First-principles data

With TASK on r2SCAN geometries, we obtain for Hf-doped GaAs (F-43m, 3.4×10²⁰ cm⁻³, 1.56% of Ga sites substituted) (neutral dopants in a periodic supercell, undoped r2SCAN lattice parameters, without SOC) (remark: not checked against measurements) a mean energy of the minority-spin Hf d level in the conduction band above the valence band edge of 2.48 eV, a minority-spin Hf d conduction-band level bottom above the VBM of 2.27 eV, an E$_{top}$(Hf d, minority spin, in CB) − E$_{VBM}$ of 2.64 eV, an occupied fraction of the Hf d-derived minority-spin level inside the conduction band of 0.0 % and a percentage of the minority-spin Hf d level in the conduction band residing on the Hf atom of 38 %.